Simulation summary

Formula; Space group; Case; Theory; DOS within ~0.4 eV of EF [states/eV per atom]
TiV3In2C2; #156; neutral In antisite on the Ti site (In_Ti), calculated in a cell of 32 atoms; PBEsol; 0.613